## reaction Al(N(CH3)2)2(Cp)* → Al(N(CH3)2)(Cp)* + N(CH3)2* on Al/Cu-terminated θ-CuAl2(101)
harmonic transition-state theory on RPBE//rev-vdW-DF2 results
remark: the surface itself rearranges
log10(k_f/s⁻¹) at 200 °C: 10.6
log10(k_f/s⁻¹) at 300 °C: 11.1
log10(k_f/s⁻¹) at 400 °C: 11.5

## elementary step Al(acac)(CH3)* → Al(CH3)* + acac* on Rh(100), acac: acetylacetonate
harmonic transition-state theory on RPBE//rev-vdW-DF2 results
log10(k_f/s⁻¹) at 200 °C: 3.1
log10(k_f/s⁻¹) at 300 °C: 4.9
log10(k_f/s⁻¹) at 400 °C: 6.2
log10 of the reverse rate constant in s⁻¹ at 300 °C, per site at unit coverages: 7.2

## reaction Al(N(CH3)2)3* → Al(N(CH3)2)2* + N(CH3)2* on Al-terminated D023-ZrAl3(110)
harmonic transition-state theory on optB88-vdW//rev-vdW-DF2 results
remark: the same calculation in rev-vdW-DF2 missed its lab check on barriers
log10(k_f/s⁻¹) at 200 °C: 5.9
log10(k_f/s⁻¹) at 300 °C: 7.0
log10(k_f/s⁻¹) at 400 °C: 7.8
log10 of the reverse rate constant in s⁻¹ at 300 °C, per site at unit coverages: 1.1
log10 of the reaction probability per incident gas molecule at 300 °C: 0.0

## splitting of adsorbed BH2N(C(CH3)(NCH3))(CH3) into surface-bound BH2 and N,N'-dimethylacetamidinate fragments on the (10-11) face of ruthenium, Me-amd: N,N'-dimethylacetamidinate
harmonic transition-state theory on optB88-vdW//rev-vdW-DF2 results
remark: the same calculation in rev-vdW-DF2 missed its lab check on barriers; a lower, chelated state may have been missed
log10(k_f/s⁻¹) at 200 °C: 1.9
log10(k_f/s⁻¹) at 300 °C: 4.0
log10(k_f/s⁻¹) at 400 °C: 5.4

## the reaction MoO(acac)* → Mo(acac)* + O* on Mo(321), acac: acetylacetonate
harmonic transition-state theory on RPBE//rev-vdW-DF2 results
log10(k_f/s⁻¹) at 200 °C: 3.9
log10(k_f/s⁻¹) at 300 °C: 5.5
log10(k_f/s⁻¹) at 400 °C: 6.6
log10 of the reverse rate constant in s⁻¹ at 300 °C, per site at unit coverages: 8.7

## reaction Al(C2H5)(Cp)* → Al(Cp)* + C2H5* on Al-terminated NiAl(100)
harmonic transition-state theory on r2SCAN+rVV10//rev-vdW-DF2 results
remark: the same calculation in rev-vdW-DF2 missed its lab check on barriers; an adsorbate's ring lies on the surface, and has nearly left its metal
log10(k_f/s⁻¹) at 200 °C: 7.0
log10(k_f/s⁻¹) at 300 °C: 7.9
log10(k_f/s⁻¹) at 400 °C: 8.5
log10 of the reverse rate constant in s⁻¹ at 300 °C, per site at unit coverages: 4.0

## reaction Ir(acac)3* → Ir(CH3C(O)CC(CH3)O)(acac)2* + H* on Ir(211) predosed with 5.5 CO per nm², 1.82 nm² cell, acac: acetylacetonate
harmonic transition-state theory on rev-vdW-DF2 results
remark: this method missed its lab check on clean surfaces' barriers; may be too fast, as any rise to the separated fragments isn't counted
log10(k_f/s⁻¹) at 200 °C: 9.2
log10(k_f/s⁻¹) at 300 °C: 9.9
log10(k_f/s⁻¹) at 400 °C: 10.4

## the reaction CH3CH2CH2* → CH3CH2CH* + H* on Al/Cu-terminated η2-CuAl(001) (axes b < c < a)
harmonic transition-state theory on RPBE//rev-vdW-DF2 results
remark: the barrier may be too low, as DFT didn't follow the whole path
log10(k_f/s⁻¹) at 200 °C: -6.3
log10(k_f/s⁻¹) at 300 °C: -3.0
log10(k_f/s⁻¹) at 400 °C: -0.6
log10 of the reverse rate constant in s⁻¹ at 300 °C, per site at unit coverages: 2.0

## SiH3CH3* → SiH2CH3* + H*, Co/Si-terminated CoSi(100), 1.3 iPr-amd nm⁻² precoverage, 1.56 nm² cell, iPr-amd: N,N'-diisopropylacetamidinate
harmonic transition-state theory on RPBE//rev-vdW-DF2 results
remark: it may split as it lands
log10(k_f/s⁻¹) at 200 °C: 11.5
log10(k_f/s⁻¹) at 300 °C: 11.8
log10(k_f/s⁻¹) at 400 °C: 12.0

## MoCl5(ads) → MoCl4(ads) + Cl(ads) on Mo3Si(110) (Si termination, Si precoverage 8.9 nm⁻²), slab area 1.35 × 10⁻¹⁴ cm² per cell
harmonic transition-state theory on rev-vdW-DF2 results
remark: this method missed its lab check on clean surfaces' barriers; it may split as it lands; further bonds break past the saddle
log10(k_f/s⁻¹) at 200 °C: 8.6
log10(k_f/s⁻¹) at 300 °C: 9.3
log10(k_f/s⁻¹) at 400 °C: 9.7

## the reaction SiCl2I* → SiClI* + Cl* on Sc/Si-terminated ScSi(010) (axes c < a < b)
harmonic transition-state theory on optB88-vdW//rev-vdW-DF2 results
remark: the same calculation in rev-vdW-DF2 missed its lab check on barriers
log10(k_f/s⁻¹) at 200 °C: 11.5
log10(k_f/s⁻¹) at 300 °C: 11.8
log10(k_f/s⁻¹) at 400 °C: 11.9
log10 of the reverse rate constant in s⁻¹ at 300 °C, per site at unit coverages: 3.8

## reaction of adsorbed Ti(CH3)Cl3 with adsorbed SiCl3 to adsorbed Ti(CH3)Cl2 and adsorbed SiCl4 on Si/Ti-terminated C54-TiSi2(131) (axes a < b < c)
harmonic transition-state theory on optB88-vdW//rev-vdW-DF2 results
remark: the same calculation in rev-vdW-DF2 missed its lab check on barriers; the saddle has no imaginary mode on a rigid slab
common logarithm of the rate constant of the forward reaction in s⁻¹ per site, at 200 °C and unit coverages: -2.8
common logarithm of the rate constant of the forward reaction in s⁻¹ per site, at 300 °C and unit coverages: 0.1
common logarithm of the rate constant of the forward reaction in s⁻¹ per site, at 400 °C and unit coverages: 2.1
log10 of the reverse rate constant in s⁻¹ at 300 °C, per site at unit coverages: 12.4

## SiH4(a) → SiH3(a) + H(a) on Si-terminated NbSi2(10-12) predosed to a coverage of 16.9 Nb atoms/nm², slab area 1.53 × 10⁻¹⁴ cm² per cell
harmonic transition-state theory on rev-vdW-DF2 results
remark: this method missed its lab check on clean surfaces' barriers; the surface itself rearranges; the layer rearranges into a lower form than its reference; an adsorbed state may be short-lived; it may split as it lands; counts from the reactant's rearranged layer; the layer is metastable
log10(k_f/s⁻¹) at 200 °C: 12.9
log10(k_f/s⁻¹) at 300 °C: 12.9
log10(k_f/s⁻¹) at 400 °C: 12.9

## dissociation step *CH2OH → *CH2 + *OH on the (110) facet of CoSi2 terminated by both Co and Si
harmonic transition-state theory on r2SCAN+rVV10//rev-vdW-DF2 results
remark: the same calculation in rev-vdW-DF2 missed its lab check on barriers
log10(k_f/s⁻¹) at 200 °C: 9.0
log10(k_f/s⁻¹) at 300 °C: 9.8
log10(k_f/s⁻¹) at 400 °C: 10.3
log10 of the reverse rate constant in s⁻¹ at 300 °C, per site at unit coverages: -5.2

## reaction Mo(CO)6* → Mo(CO)5* + CO* on Mo/Si-terminated tetragonal MoSi2(110)
harmonic transition-state theory on optB88-vdW//rev-vdW-DF2 results
remark: the same calculation in rev-vdW-DF2 missed its lab check on barriers; DFT didn't follow the whole path; the saddle is mainly another motion than the bond's breaking
log10(k_f/s⁻¹) at 200 °C: 9.1
log10(k_f/s⁻¹) at 300 °C: 9.7
log10(k_f/s⁻¹) at 400 °C: 10.1
log10 of the reaction probability per incident gas molecule at 300 °C: 0.0

## reaction Al(CH3)2Cl* → Al(CH3)2* + Cl* on Al-terminated RuAl(100) precovered with 1.9 dmbd per nm², 1.61 nm² cell, dmbd: 2,3-dimethylbutadiene
harmonic transition-state theory on optB88-vdW//rev-vdW-DF2 results
remark: the same calculation in rev-vdW-DF2 missed its lab check on clean surfaces' barriers; the barrier may be too high, as the path starts above the reactants' lowest state; the saddle has no imaginary mode on a rigid slab; may be too fast, as any rise to the separated fragments isn't counted
log10(k_f/s⁻¹) at 200 °C: 5.9
log10(k_f/s⁻¹) at 300 °C: 7.2
log10(k_f/s⁻¹) at 400 °C: 8.0
log10 of the reactive sticking probability at 300 °C, assuming no blocking by the layer: 0.0